At the HSE06 level, interstitial H near the interface of amorphous La2O3 on amorphous HfO2 (5.2 Å into the amorphous HfO2 from interface 1, bonded to 1 O at charge +1, bonded to 3 Hf at charge -1) (remark: one site in one model; a metastable level; the H stays a proton, with its electrons on the stack's own atoms; this method missed its lab check) shows a (0/-1) charge transition level above the a-La₂O₃ VBM of 1.20 eV, an Ec − E(0/-1), amorphous La₂O₃ of 3.53 eV, a (0/-1) charge transition level above the a-HfO₂ VBM of 1.87 eV and an Ec − E(0/-1), amorphous HfO₂ of 3.68 eV. At the B3LYP-D4/C-PCM level, the aqueous cleavage of the Si-Si bond of Si(OSiH3)2(SiH3)-SiH3 (a cluster model of silicon under its native oxide) by F⁻ (3 further explicit waters, etchant at 1 mol/L, associative path) (remark: this method missed its lab check; B3LYP-D4 and ωB97M-V disagree, so the saddle may be misplaced) shows a rise in G at 25 °C evaluated between the same two points as the ωB97M-V barrier of 91.3 kJ mol⁻¹. According to r2SCAN, a Zn atom (bonded to 5 O; 2.71 Å from the defect) at interstitial H (charge +1; as a hydroxyl; nearest metals Zn at 2.5 Å, Zn at 2.5 Å, Zn at 2.7 Å, Zn at 2.7 Å and In at 2.8 Å) in amorphous In-Zn-O with In:Zn = 1:2 (remark: not checked against measurements; a learned potential made the glass; without the cell's charged background, about 0.2 eV higher per unit of positive charge; with the core hole its sign may differ) has a ΔEB(Zn 1s, initial state) with respect to the pristine-film Zn average of 0.02 eV and an initial-state Zn 1s core-level binding energy shift relative to the same atom in the defect-free structure of -0.15 eV. According to TASK on r2SCAN geometries, ZnO (P63mc) with Bi on 1.39% of the Zn sites (5.9×10²⁰ cm⁻³) (periodic array of neutral dopants, at the undoped r2SCAN lattice, no spin-orbit coupling) (remark: the same calculation in HSE06 missed its lab check) has a ΔEBM (pristine host, rigid-band model, equal electron density) of 0.882 eV, an optical effective mass for the same electron doping modeled by a rigid Fermi-level shift in the undoped host of 0.398 m_0 and a bare plasma energy for the same number of electrons in the rigid bands of the undoped host of 1.43 eV. According to collision-limit rate theory on ωB97M-V//ωB97X-D3(BJ), the protolysis reaction YCl₃(g) + (CH₃)₂NNH₂(g) → Y(CH₃N(CH₃)NH)Cl₂(g) + HCl(g) (remark: this method missed its lab check on rates; no saddle was found, and the real rate may be far lower; the pair may be trapped as a complex) has an upper limit to log₁₀ k at 100 °C (high-pressure limit, k in cm³ molecule⁻¹ s⁻¹) of -16.1, an upper limit to log₁₀ k at 200 °C (high-pressure limit, k in cm³ molecule⁻¹ s⁻¹) of -14.9, an upper limit to log₁₀ k at 300 °C (high-pressure limit, k in cm³ molecule⁻¹ s⁻¹) of -14.1 and an upper limit to log₁₀ k at 400 °C (high-pressure limit, k in cm³ molecule⁻¹ s⁻¹) of -13.6. At the r2SCAN-D4//rev-vdW-DF2 level, solid Sr(C17H29)2(thf) (C17H29 has SMILES CC(C)(C)c1cc(C(C)(C)C)[c-](C(C)(C)C)c1) (molecular crystal, space group P21/c, 4 formula units per primitive cell, hypothetical packing copied from the Ba analogue) (remark: the same calculation in rev-vdW-DF2 missed its lab check on differences between like compounds) shows a ΔE_sub (static, no vibrations) of 145.5 kJ mol⁻¹, an enthalpy of sublimation at 298 K, estimated as the static sublimation energy minus 2RT of 140.6 kJ mol⁻¹ and a D4 term of the sublimation energy excluding zero-point and thermal effects of 107.0 kJ mol⁻¹. At the HISS level, interstitial O₂ in amorphous In-Zn-O (In:Zn = 2:1) (EF = EC, O₂ gas reference) (remark: a learned potential made the glass; not checked against measurements, and a related check on crystals missed; without dispersion) shows a standard deviation of the defect formation energy over void-adjacent sites (q = 0) of 0.37 eV. At the RPBE//r2SCAN+rVV10 level, the ligand transfer F* + CH3COCl → Cl* + CH3COF, which hands Cl to a top Zn atom (originally bonded to 4 F and 1 O) on fluorinated wurtzite ZnO(10-10), with 11.9 F per nm² (1.34 nm² cell) (remark: not checked against measurements; the surface is metastable, as it has a lower form) shows a reaction energy from the separated reactants to the separated products of -0.53 eV, an energy change from the separated reactants to the products as adsorbed, desorption not included of -0.13 eV and a desorption energy (E_des) of the gas-phase product of -0.40 eV. According to HSE06, polar orthorhombic (Pca21) Hf0.75Zr0.25O2 with Si on 6.25% of the cation sites (stress-free, one quasi-random Hf23Zr7Si2O64 cell, single domain, axis 1 the long one and 3 along the polarization as counted from fluorite) (remark: not checked against measurements) has an e33 of -2.60 C/m², an e31 of -3.57 C/m², an e32 of -1.75 C/m², an e15 of -0.78 C/m² and an e24 of 0.49 C/m². According to PBEsol ΔSCF on r2SCAN+rVV10 geometries, a surface O atom (bonded to H and Si, and to Al of the adsorbate; donating an H bond to O; 0.1 Å below the adsorbate-free surface's top heavy atom) beside intact adsorbed AlEt2Cl on (101) surface of α-cristobalite SiO₂ with a single-silanol density of 4.9 nm⁻² (surface coverage 0.61 nm⁻²) (remark: its lab check passed, but had no case like this) has a binding energy Eb of the oxygen 1s level with respect to the vacuum level of the surface without adsorbates (calibrated to one measured line) of 539.44 eV and an O 1s binding energy shift relative to the substrate peak of 1.50 eV. According to ωB97M-V//r2SCAN+rVV10, the etch reaction ZnF2(s) + PEt3(g) → ZnF2(PEt3)(g) of bulk ZnF2 (P42/mnm) (remark: only r2SCAN+rVV10 has a lab check's verdict) has a ΔE_overall per atom removed of 1.59 eV. At the r2SCAN level, a pair made of Ge on the Si site and Mg on the Si site in 4H-SiC (hk configuration on Si sites, total magnetic moment 3 μ_B for q = +1 and 2 μ_B for q = 0) (remark: the pair isn't bound at some charges; such barriers missed their lab check, and real ones can be far lower) shows a classical hole trapping barrier from configuration-coordinate potential energy curves, defect charge 0 before capture of 0.03 eV and a non-radiative hole-capture barrier by Marcus theory, starting from charge state 0 of 0.02 eV. According to G0W0@ωB97X-D3(BJ)//ωB97X-D3(BJ), gaseous MnMe (name: methylmanganese) (remark: not checked against measurements; a ground state's spin is unsure) has an IE of occupied level 1, numbered from the top with degenerate levels merged of 6.8 eV, an IE of occupied level 2, numbered from the top with degenerate levels merged of 9.5 eV, an IE of occupied level 3, numbered from the top with degenerate levels merged of 10.1 eV, an IE of occupied level 4, numbered from the top with degenerate levels merged of 12.6 eV, an IE of occupied level 5, numbered from the top with degenerate levels merged of 13.1 eV and an IE of occupied level 6, numbered from the top with degenerate levels merged of 13.2 eV. According to RPBE//r2SCAN+rVV10, initially bare CoSi2(111), ending in a Si-Co-Si trilayer, after adsorbing 0.9 Cl per nm² (1.10 nm² cell) has a WF of 4.95 eV and a Δφ vs. the unmodified surface of -0.10 eV. According to r2SCAN, a Zn atom (bonded to 4 O; 3.92 Å from the defect) at an O vacancy holding one H (charge +1; as H on metal; the missing O was bonded to 3 In; nearest metals In at 2.1 Å, In at 2.3 Å, In at 2.5 Å, In at 3.1 Å and In at 3.2 Å) in amorphous In-Ga-Zn oxide (In:Ga:Zn = 4:1:1) (remark: not checked against measurements; a learned potential made the glass; without the cell's charged background, about 0.2 eV higher per unit of positive charge; with the core hole its sign may differ) has a ΔEB(Zn 1s, initial state) with respect to the pristine-film Zn average of 0.14 eV and an initial-state Zn 1s core-level binding energy shift relative to the same atom in the defect-free structure of 0.08 eV. According to HSE06, interstitial O near the interface of Al2O3 on GaN(0001) (2.2 Å into the GaN from interface 1, the Ga face, (0001), of GaN against Al2O3, bonded to 4 Ga at charge +2, bonded to 3 Ga at charge -2) (remark: one site in one model; a metastable level; not converged with the cell's size; this method missed its lab check) has a Fermi level position above the GaN VBM where the stable charge state changes between -1 and -2 of 1.93 eV, a (-1/-2) charge transition level below the CBM of GaN of 1.28 eV, a (-1/-2) charge transition level above the a-Al₂O₃ VBM of 2.33 eV and an Ec − E(-1/-2), amorphous Al₂O₃ of 3.10 eV. At the ωB97X-D3(BJ) level, the transition structure for gas-phase silyl-group transfer between RuF₅ and SiHCl₃ to form Ru(SiCl₃)F₄ and HF (quartet path) shows a breaking Ru–F bond length of 1.99 Å, a Mayer bond order of the breaking Ru–F bond of 0.54, a breaking H–Si bond length of 1.80 Å, a Mayer bond order of the breaking H–Si bond of 0.30, a Ru-Si distance (forming bond) of 2.72 Å and a Mayer's bond order for the nascent ruthenium-silicon bond of 0.54. At the LDA level, (Sc, W)-codoped t-Hf₀.₅Zr₀.₅O₂ (P42/nmc) with dopants on 12.5% and 6.25% of cation sites, respectively (cell and ions relaxed to zero stress, single Hf₁₃Zr₁₃Sc₄W₂O₆₄ SQS cell) (remark: not checked against measurements; the tetragonal cell is distorted, and is tetragonal only on average) shows a min(apc, bpc, cpc) of 5.010 Å, a middle pseudocubic lattice parameter of 5.030 Å and a maximum pseudocubic lattice parameter of 5.108 Å. According to G0W0@ωB97X-D3(BJ)//ωB97X-D3(BJ), gaseous AuO (name: gold monoxide) (remark: not checked against measurements) has an IE of occupied level 1, numbered from the top with degenerate levels merged of 9.8 eV, an IE of occupied level 2, numbered from the top with degenerate levels merged of 10.2 eV, an IE of occupied level 3, numbered from the top with degenerate levels merged of 10.5 eV, an IE of occupied level 4, numbered from the top with degenerate levels merged of 10.5 eV, an IE of occupied level 5, numbered from the top with degenerate levels merged of 11.4 eV and an IE of occupied level 6, numbered from the top with degenerate levels merged of 12.1 eV. At the DD-PBE0 on HSE06 geometries level, Cl on O's site next to F on O's site in α-Al2O3 (R-3c) (charge -1, spin 1/2, about C1 symmetry, nucleus: O with 4 Al at 1.79 to 2.02 Å, 2.67 Å from the atom with the most spin) (remark: this charge is never the stable one) shows a ¹⁷O isotropic hyperfine coupling constant of -95.1 MHz, an A_dip(¹⁷O) (A∥ = A_iso + 2A_dip) of -10.8 MHz, a CQ(¹⁷O) of 2.55 MHz and a Voronoi spin population of the atom of 0.080 electrons. At the HISS level, H_i in a-In-Mg-Zn-O (In:Mg:Zn = 3:1:2) (remark: a learned potential made the glass; not checked against measurements; in r2SCAN it would probably ionise first at some sites) shows a SD over sites of the lowest one-hop barrier, H moving among the metal atoms, q = -1 of 0.42 eV. According to PBE0-D3(BJ) on r2SCAN+rVV10 geometries, the reaction Al-N + HCl → Al-Cl + H-N of one molecule with one Al-N bond in a-Al₃O₃N (at a representative 1.89 Å Al–N bond, with the attacked Al coordinated by 2 O and 2 N, and the leaving N by 4 Al at 95°, 105° and 127° to that bond) (remark: the same calculation in r2SCAN+rVV10 missed its lab check on reaction energies; a learned potential made the glass; other bonds change too; the search is unsure in glasses with a metal; the molecule falls apart with no barrier) has a reaction energy ΔE referenced to the isolated molecule and the bare glass, negative if favorable of 1.60 eV. According to HSE06, Ir on the Al site in YAG (Y₃Al₅O₁₂) (16a site, 6-fold coordinated by O, average neighbour distance 1.92 Å, with elemental reservoirs) (remark: a hybrid suits this metal reservoir poorly; not checked against measurements) has a formation energy with the Fermi level at midgap of 6.79 eV, a stable charge state q at midgap EF of 0.00 e, an energy of formation for net charge +3 with the electron chemical potential at the VBM of 2.44 eV, an energy of formation for net charge +2 with the electron chemical potential at the VBM of 2.79 eV, an energy of formation for net charge +1 with the electron chemical potential at the VBM of 4.18 eV and an energy of formation for net charge 0 with the electron chemical potential at the VBM of 6.79 eV. At the LAK on r2SCAN geometries level, P-4m2 GaAlAs₂ with 3.4×10²⁰ C atoms/cm³ occupying 3.12% of the Ga positions (non-SOC calculation, ordered alloy host at its undoped r2SCAN lattice constants, periodic neutral impurity array) (remark: not checked against measurements) shows a calculated average position of the spin-minority impurity-derived gap band with respect to the valence band top of 1.40 eV, a calculated lower edge of the minority-spin impurity band in the gap relative to the VBM of 1.00 eV, a calculated in-gap impurity band (IB) upper edge for minority spin (VBM = 0) of 1.51 eV, an occupancy of the minority-spin in-gap impurity band of 22 %, an in-gap IB weight on C (minority spin, ↓) of 20 % and a projection of the spin-down (minority) in-gap impurity band onto the atoms adjacent to C of 34 %. According to LAK on r2SCAN geometries, a Ga atom (bonded to 4 O; 3.14 Å from the defect) at interstitial H (charge -1; as H on metal; nearest metals Ga at 1.6 Å, Zn at 2.2 Å, Zn at 2.6 Å, Ga at 3.1 Å and Ga at 3.2 Å) in amorphous In-Ga-Zn oxide (In:Ga:Zn = 1:2:1) (remark: such values missed their lab check; a learned potential made the glass; usually not the lowest form at this charge; includes a lasting rearrangement of the glass) has a quadrupole interaction constant C_Q of the ⁷¹Ga nucleus of 12.3 MHz. According to PBEsol on r2SCAN+rVV10 geometries, a shorted capacitor of wurtzite AlN (0001) between Ni(001) electrodes (8 cation planes thick, fcc Ni strained to fit the film, abrupt single-domain model) (remark: not checked against measurements; the electrode is strained by up to 5.8%) has an Ez in the film (+z along the out-of-plane polarization) of 0.6 MV/cm. At the HSE06 level, interstitial Pd in Al7BN8 (Cm) (an ordered alloy, with the pure elements as reservoirs) (remark: a lower state may be missing; a hybrid suits this metal reservoir poorly; not checked against measurements) shows a formation energy with the Fermi level at midgap of 2.87 eV, a stable charge state q at midgap EF of 0.00 e, an energy of formation for net charge +4 with the electron chemical potential at the VBM of 0.43 eV, an energy of formation for net charge +2 with the electron chemical potential at the VBM of 0.68 eV, an energy of formation for net charge +1 with the electron chemical potential at the VBM of 1.39 eV and an energy of formation for net charge 0 with the electron chemical potential at the VBM of 2.87 eV. According to HSE06, a pair made of Sn on the Ga site and the N vacancy in wurtzite GaN (P6₃mc) (energetically preferred configuration in each charge state) (remark: not checked against measurements) has a thermodynamic transition level ε(+1/0) relative to the valence band maximum at a hydrostatic volumetric strain of -1.5% of 2.581 eV, a thermodynamic transition level ε(+1/0) relative to the valence band maximum at a hydrostatic volumetric strain of +1.5% of 2.605 eV, a CTL (+1/0) referenced to the valence band edge, +2% in-plane biaxial strain on (001) of 2.542 eV, a defect level E(+1/0) − Ev in the most stable orientation, uniaxially stressed along [100] to -1% strain of 2.509 eV and a defect level E(+1/0) − Ev in the most stable orientation, uniaxially stressed along [100] to +1% strain of 2.580 eV. According to LAK on r2SCAN geometries, an O atom (bonded to 4 In; 3.15 Å from the defect) at interstitial H (charge -1; as a hydroxyl; nearest metals Ga at 2.3 Å, In at 2.4 Å, In at 2.5 Å, In at 2.7 Å and In at 2.8 Å) in amorphous In-Ga-O with In:Ga = 2:1 (remark: such values missed their lab check; a learned potential made the glass; it may ionize in a larger cell; metals trap two of the electrons, and in HSE06 such forms are almost never as stable as charge +1) has a ¹⁷O QCC (C_Q) of 1.42 MHz. At the PBEsol level, Al diffusion along the coincidence interface of Cu(111) with Al-terminated wurtzite AlN(0001) (near-coincidence 13:9 cell, rotated through 13.9°, AlN layer under -2.2% and -2.2% in-plane strain) (remark: the same calculation in r2SCAN missed its lab check; an idealized interface) shows a Q along [1̄01] (formation + migration) of 1.86 eV, a Q along [12̄1] (formation + migration) of 1.86 eV, an activation energy in the easiest direction minus the bulk value of -0.13 eV and an activation energy in the easiest direction minus the bulk value, plus the segregation energy of -0.12 eV. At the r2SCAN with HSE06 band edges level, Cd on the Y site in rhombohedral YOF (remark: a charge may not be stable; the host's gap may be too narrow; the carriers probably lie mostly on the host's atoms; this method missed its lab check) shows an acceptor ionization energy (-1/0) of 1.24 eV and an acceptor level (-1/0) below Ec of 5.40 eV. According to r2SCAN, a pair made of Si on the La site and interstitial H in hexagonal La₂O₃ (charge 0, Cs symmetry, local vibrational mode: the 7th highest of 7, shared by the defect's H and Si) (remark: its lab check passed, but had no case like this) has a harmonic wavenumber of 764 cm^-1 and a harmonic vibrational frequency with silicon-30 substituted for the defect's silicon-28 atom of 756 cm^-1.